We ran r²SCAN on Al at the Σ13 (431)[-111] symmetric tilt grain boundary in bcc Mo (substituting on the most compressed Mo site, one solute atom per 1.01 nm²) (remark: this method missed its lab check) and found that its segregation energy from a substitutional site in bulk Mo (negative if bound) is -0.15 eV.